Q: What does DFT-r2SCAN give for VMgCuO4 (space group Cmcm)?
A: The volume is 11.0 Å³ per atom.

Task: estimate the DFT-r2SCAN result for Al2Pd3La2 (space group Cmcm).
Answer: volume 21.4 Å³ per atom

Task: estimate the DFT-r2SCAN result for TiSc4N5 (space group I4/mmm).
Answer: volume 10.9 Å³ per atom

Task: estimate the DFT-HSE06 result for Na4Ba3P4 (space group Immm).
Answer: volume 26.0 Å³ per atom